DFT results

amorphous InGaZnO4 (cooled at 3 K/ps), O atom (bonded to 1 In and 2 Ga at 1.84 to 2.15 Å), defect-free, quenched sample 2 / HSE06 on r2SCAN geometries (remark: such values missed their lab check; a learned potential made the glass) / C_Q(¹⁷O) 5.31 MHz